Calculated properties

HSE gives a pair made of a S dopant on an O site and an Al dopant on a Hf site in monoclinic HfO2 (space group #14) (remark: Al_Hf–S_O(+7) has rearranged away from the named sites; the host may rearrange around Al_Hf–S_O(+7); Al_Hf–S_O(+7) may not be converged; the host may rearrange around Al_Hf(+1); S_O(+8) may not be converged; a level of Al_Hf–S_O may be missing) a complex binding energy (Fermi level at the host's own trapped hole's level, positive = bound) of 3.03 eV.